Computed values

r²SCAN+rVV10 gives NH4C2HO4 [P21/c] a hydrostatic pressure coefficient of the energy gap of -69.9 meV/GPa, a theoretical change in band gap per unit volumetric strain of 1.32 eV, a theoretical aV (lowest direct gap) of 0.98 eV and a K of 18.9 GPa.

hybrid DFT (HSE06) predicts that ZnNiPdO4 [Imma] has a theoretical band gap of 1.25 eV.

DFT (r2SCAN) predicts that Co3VSe4 [R3m] has a theoretical aV (lowest direct gap) of 0.20 eV, a d ln μ/d ln V of the magnetic moment μ of 0.36 and a K of 37.7 GPa.

DFT (r2SCAN) gives YCo2Sb2 [I4/mmm] a real part of the relative permittivity at 633 nm of 4.3 and an Im(ε) at 633 nm of 15.